DFT results

According to HISS, hexagonal ordered GdNiGe₀.₅Si₀.₅ (P-6m2, hexagonal) has an average DOS within approximately ±0.2 eV of the Fermi level of 0.415 states/eV per atom, a spin polarisation in the vicinity of the Fermi level of -50.17 % and a maximum local spin moment of 7.088 Bohr magnetons.